DFT results

MACE-MPA-0+D3(BJ) (machine-learned potential) predicts that GaAl$_{2}$BSb$_{4}$ (space group Pm) has a formation enthalpy of 0.11 eV atom⁻¹.
PBEsol+D3(BJ) predicts that Ga$_{2}$SbP$_{2}$As (space group Imm2) (remark: doubtful: it includes the strain energy of another functional's geometry) has a formation enthalpy of -0.02 eV atom⁻¹.